Simulation summary

LiSi6As3 (space group Cc)
functional: r2SCAN
Debye mean of the sound speeds: 4.14 km/s
highest sound speed in any direction: 6.91 km/s
lowest sound speed in any direction: 3.14 km/s
acoustic impedance of a polycrystal: 20.6 MRayl
least lattice thermal conductivity at 300 K by Cahill's model: 0.90 W/(m K)

CsZn2(BO3)F2 (space group R32)
functional: r2SCAN
Debye mean of the sound speeds: 1.98 km/s
highest sound speed in any direction: 5.51 km/s
lowest sound speed in any direction: 1.39 km/s
acoustic impedance of a polycrystal: 14.1 MRayl
least lattice thermal conductivity at 300 K by Cahill's model: 0.61 W/(m K)

CaSc2S4 (space group C2/m)
functional: r2SCAN
Debye mean of the sound speeds: 3.77 km/s
highest sound speed in any direction: 6.84 km/s
lowest sound speed in any direction: 3.02 km/s
acoustic impedance of a polycrystal: 15.7 MRayl
least lattice thermal conductivity at 300 K by Cahill's model: 0.79 W/(m K)

ScNiAs (space group F-43m)
functional: r2SCAN+rVV10
Debye mean of the sound speeds: 3.94 km/s
highest sound speed in any direction: 6.22 km/s
lowest sound speed in any direction: 3.45 km/s
acoustic impedance of a polycrystal: 38.0 MRayl
least lattice thermal conductivity at 300 K by Cahill's model: 1.00 W/(m K)

BeF2 (space group P1)
functional: r2SCAN+rVV10
Debye mean of the sound speeds: 3.05 km/s
highest sound speed in any direction: 5.69 km/s
lowest sound speed in any direction: 2.04 km/s
acoustic impedance of a polycrystal: 7.1 MRayl
least lattice thermal conductivity at 300 K by Cahill's model: 0.83 W/(m K)

ordered Ba0.875Sr0.125 (space group Im-3m)
functional: r2SCAN
remark: metallic, and in good metals electrons carry most of the heat
Debye mean of the sound speeds: 1.44 km/s
highest sound speed in any direction: 2.49 km/s
lowest sound speed in any direction: 0.96 km/s
acoustic impedance of a polycrystal: 7.6 MRayl
least lattice thermal conductivity at 300 K by Cahill's model: 0.17 W/(m K)

ordered Ba0.75Sr0.25B2S4 (space group P422)
functional: r2SCAN
Debye mean of the sound speeds: 3.01 km/s
highest sound speed in any direction: 7.10 km/s
lowest sound speed in any direction: 2.25 km/s
acoustic impedance of a polycrystal: 15.5 MRayl
least lattice thermal conductivity at 300 K by Cahill's model: 0.71 W/(m K)

LuPaO4 (space group P4/mmm)
functional: r2SCAN
Debye mean of the sound speeds: 3.31 km/s
highest sound speed in any direction: 6.56 km/s
lowest sound speed in any direction: 2.31 km/s
acoustic impedance of a polycrystal: 59.8 MRayl
least lattice thermal conductivity at 300 K by Cahill's model: 1.05 W/(m K)